Q: What does r2SCAN+D3(BJ) give for EuGe2-type barium silicide (biaxially strained by -0.75% in the (0001) plane)?
A: The calculated bandgap is 0.0 eV.
In the lab, unstrained BaSi2 (phase not stated) shows a band gap of 1.3 eV (indirect, approximate).